alpha-quartz SiO2, Ir in an interstitial position, net magnetization 0 μB (q = -1), 1 μB (q = -2), metastable geometry for q = -2 | DD-r2SCAN (remark: one vibration describes it poorly; the carrier changes its orbital on the way; from an extrapolated curve; such barriers missed their lab check, and real ones can be far lower) | electron capture barrier from Marcus theory (initial charge state -1): 0.21 eV
wurtzite GaN, Sc-for-Ga substitution neighboring a vacancy on the Ga sublattice, total magnetic moment 2 μB for q = -1 and 1 μB for q = -2 | DD-r2SCAN (remark: such barriers missed their lab check, and real ones can be far lower) | electron capture barrier from Marcus theory (initial charge state -1): 0.36 eV | nonradiative hole capture barrier in the Marcus approximation, charge state -2 before capture: 0.85 eV
cubic In2O3, Li-for-In substitution, 6-fold O-coordinated In site, mean distance 2.19 Å, total magnetic moment 1 μB for q = -1 and 0 μB for q = -2 | HISS (remark: one charge is never the lowest (negative U); the host also self-traps holes; such barriers missed their lab check, and real ones can be far lower) | nonradiative hole capture barrier in the Marcus approximation, charge state -2 before capture: 0.07 eV
diamond cubic Si, substitutional S atom neighboring Ni in an interstitial position, net magnetization 1 μB (q = +1), 0 μB (q = 0), metastable geometry for q = +1 | DD-r2SCAN (remark: it has rearranged away from the named sites; such barriers missed their lab check, and real ones can be far lower) | electron capture barrier from Marcus theory (initial charge state +1): 0.30 eV | nonradiative hole capture barrier in the Marcus approximation, charge state 0 before capture: 0.09 eV
zincblende GaP, Tc-for-Ga substitution, total magnetic moment 0 μB for q = 0 and 1 μB for q = -1 | HSE06 (remark: such barriers missed their lab check, and real ones can be far lower) | electron capture barrier from Marcus theory (initial charge state 0): 0.18 eV
zinc-blende GaAs (space group F-43m), interstitial Ir, net spin 1 μB at charge 0 and 0 μB at charge -1 | r2SCAN (remark: other motions may carry the capture; such barriers missed their lab check, and real ones can be far lower) | nonradiative hole capture barrier in the Marcus approximation, charge state -1 before capture: 0.41 eV
InGaZnO4 (space group P2/m), vacancy of O, with its cations ordered, on the O site with 3 In + 1 Zn neighbours at a mean 2.12 Å, net spin 1 μB at charge +1 and 0 μB at charge 0, in a metastable form at charge 0 | DD-r2SCAN (remark: one charge is never the lowest (negative U); one vibration describes it poorly; such barriers missed their lab check, and real ones can be far lower) | electron capture barrier from Marcus theory (initial charge state +1): 0.00 eV | ΔEb for hole capture, q = 0 (classical, from potential energy curves along the configuration coordinate): 0.98 eV | nonradiative hole capture barrier in the Marcus approximation, charge state 0 before capture: 0.95 eV
monoclinic HfO2 (space group P21/c), N-for-O substitution, on O bonded to 3 Hf at 2.08 Å on average, magnetization 1 μB per cell at charge +6 and 0 μB per cell at charge +5, not the lowest-energy form at charge +5 | r2SCAN (remark: it has rearranged away from the named sites; an unsure charge correction; one charge would lose its carrier to a band; the host also self-traps holes; from an extrapolated curve; such barriers missed their lab check, and real ones can be far lower) | nonradiative hole capture barrier in the Marcus approximation, charge state +5 before capture: 0.61 eV
w-AlN, Be-for-Al substitution neighboring a vacancy on the Al sublattice, total magnetic moment 0 μB for q = -2 and 1 μB for q = -3 | r2SCAN (remark: the spin is unsure; may be a broken-symmetry spin state; the pair isn't bound at some charges; the carrier moves to other atoms on the way, and a lower barrier may exist; such barriers missed their lab check, and real ones can be far lower) | nonradiative hole capture barrier in the Marcus approximation, charge state -3 before capture: 1.35 eV
4H-SiC (space group P63mc), Be-for-C substitution, k configuration on the C sublattice, M(q = 0) = 2 μ_B, M(q = -1) = 1 μ_B | HSE06 (remark: the same atoms are lower as another defect; the spin is unsure; the carrier changes its orbital on the way; such barriers missed their lab check, and real ones can be far lower) | electron capture barrier from Marcus theory (initial charge state 0): 0.64 eV | nonradiative hole capture barrier in the Marcus approximation, charge state -1 before capture: 0.86 eV
cubic InP (space group F-43m), vacancy on the P sublattice, total magnetic moment 0 μB for q = +3 and 1 μB for q = +2 | HISS (remark: one charge is never the lowest (negative U); such barriers missed their lab check, and real ones can be far lower) | electron capture barrier from Marcus theory (initial charge state +3): 0.18 eV | ΔEb for hole capture, q = +2 (classical, from potential energy curves along the configuration coordinate): 0.01 eV | nonradiative hole capture barrier in the Marcus approximation, charge state +2 before capture: 0.01 eV
β-Si3N4, Ag in an interstitial position, total magnetic moment 0 μB for q = -1 and 1 μB for q = -2 | r2SCAN (remark: one charge is never the lowest (negative U); one vibration describes it poorly; from an extrapolated curve; such barriers missed their lab check, and real ones can be far lower) | electron capture barrier from Marcus theory (initial charge state -1): 0.35 eV | nonradiative hole capture barrier in the Marcus approximation, charge state -2 before capture: 1.13 eV
monoclinic ZrO2, Re-for-Zr substitution, total magnetic moment 3 μB for q = 0 and 2 μB for q = -1 | DD-r2SCAN (remark: such barriers missed their lab check, and real ones can be far lower) | electron capture barrier from Marcus theory (initial charge state 0): 0.00 eV
diamond-cubic Ge (space group Fd-3m), N on Ge's site next to a vacancy of Ge, net spin 1 μB at charge 0 and 0 μB at charge -1 | DD-r2SCAN (remark: the spin is unsure; a lower electronic state was found; depends on the cell's size; such barriers missed their lab check, and real ones can be far lower) | nonradiative hole capture barrier in the Marcus approximation, charge state -1 before capture: 0.01 eV
Si2N2O (space group Cmc21), vacancy on the Si sublattice, net magnetization 0 μB (q = 0), 1 μB (q = -1), metastable geometry for q = 0 | DD-r2SCAN (remark: a lower electronic state was found; one charge is never the lowest (negative U); the carrier changes its orbital on the way; one vibration describes it poorly; such barriers missed their lab check, and real ones can be far lower) | electron capture barrier from Marcus theory (initial charge state 0): 1.58 eV | ΔEb for hole capture, q = -1 (classical, from potential energy curves along the configuration coordinate): 0.08 eV | nonradiative hole capture barrier in the Marcus approximation, charge state -1 before capture: 0.05 eV
monoclinic Ga2O3, Ni-for-Ga substitution, 6-fold O-coordinated Ga site, mean distance 2.00 Å, total magnetic moment 0 μB for q = +1 and 1 μB for q = 0 | r2SCAN (remark: such barriers missed their lab check, and real ones can be far lower) | electron capture barrier from Marcus theory (initial charge state +1): 0.56 eV
α-Al2O3 (space group R-3c), P on O's site, net spin 1 μB at charge +4 and 0 μB at charge +3 | r2SCAN (remark: it has rearranged away from the named sites; an unsure charge correction; such barriers missed their lab check, and real ones can be far lower) | electron capture barrier from Marcus theory (initial charge state +4): 1.55 eV | ΔEb for hole capture, q = +3 (classical, from potential energy curves along the configuration coordinate): 0.08 eV | nonradiative hole capture barrier in the Marcus approximation, charge state +3 before capture: 0.05 eV
HfZrO4 (space group Pc), Cu-for-Hf substitution, total magnetic moment 2 μB for q = -1 and 1 μB for q = -2 | r2SCAN (remark: such barriers missed their lab check, and real ones can be far lower) | electron capture barrier from Marcus theory (initial charge state -1): 1.65 eV